Calculated properties

[GAM] AlCdPSe (space group R3m, no. 160): ΔHf = -0.16 eV atom⁻¹
[PET-OMat-S (machine-learned potential)] Sc2Zr2CoNiZn2 (space group I4mm): ΔHf = -0.36 eV atom⁻¹
[MACE-MPA-0 (machine-learned potential)] Ga3In2P3SeTe2 (space group Pmm2, no. 25): ΔHf = -0.37 eV atom⁻¹
[PET-OMat-S (machine-learned potential)] As4GaIn3 (space group R3m, no. 160): ΔHf = -0.24 eV atom⁻¹
[SevenNet-l3i5 (machine-learned potential)] HfIr2Ta (space group Pm, no. 6): ΔHf = -0.74 eV atom⁻¹
[r2SCAN] Cd2SSe3Sn2 (space group Pmm2, no. 25): ΔHf = -0.52 eV atom⁻¹
[PBEsol] B2CaPt6 (space group P6/mmm, no. 191): ΔHf = -0.56 eV atom⁻¹
[SCAN] antiperovskite InNTi3: ΔHf = -1.02 eV atom⁻¹